Calculations on Co5Al3O9F (space group Pm) with r2SCAN yield a largest spin moment on one atom of 2.700 μB.
Calculations on PtCoB2 (space group P21/m) with PBEsol yield a volume of 9.2 Å³/atom.
Calculations on HgZnS2 (space group P3m1) (-1% uniaxial deformation along [11-20]) with PBE yield a lattice constant a of 4.026 Å, a lattice constant c of 20.12 Å, a density of 5.864 g/cm³, a mean distance to the nearest neighbour of 2.440 Å, a shortest distance from S to its first shell of neighbours of 2.347 Å and a longest distance from S to its first shell of neighbours of 2.560 Å.
Calculations on GaAl4P3As2 (space group Imm2) with PBE0@PBE yield a calculated smallest direct gap of 2.779 eV.
Calculations on Li6CdZn (space group R-3m) with PBE yield a calculated band gap of 0.00 eV.
Calculations on Ga2Si2O7 (space group Fd-3m) (at a pressure of 6 GPa) with PBEsol yield a mean electron mass of 0.29 m_e.
Calculations on AgTiCo6C2 (space group P4/mmm) with PBEsol yield a net moment of 0.15 μB/atom.
Calculations on Mn2NiAuSb2 (space group R3m) (+0.5% isotropic strain within the (0001) plane) with PET-OMat-S (machine-learned potential) yield a volume of 19.9 Å³/atom.
Calculations on AuCuSn2 (space group C2/m) with SCAN yield a density of states within about 0.4 eV of the Fermi level of 0.323 states/eV per atom.
With LDA, we obtain for WTiO4 (space group I-4m2) (-1.5% isotropic strain within the (001) plane) a calculated band gap of 0.00 eV.
Calculations on CsGeCl3 (space group R3m) with PBEsol yield a lattice constant a of 7.451 Å, a lattice constant c of 9.194 Å, a density of 3.515 g/cm³ and a mean distance to the nearest neighbour of 2.688 Å. As measured, CsGeCl3 (hexagonal) has a density of 3.15 g/cm³ (298 K).
Calculations on WMoO5 (space group C2/m) (ordered, space group C2/m, 86% unlike pairs) with PET-OMat-S (machine-learned potential) yield a shear modulus (Hill average) of 72.29 GPa, a Young's modulus (Hill average) of 190.1 GPa, a highest zone-centre vibration of the computed cell of 926.9 cm⁻¹, an energy relative to the Amm2 order of -29.24 meV/atom, a Poisson's ratio (Hill average) of 0.315 and a longitudinal speed of sound in a polycrystal of 6.657 km/s.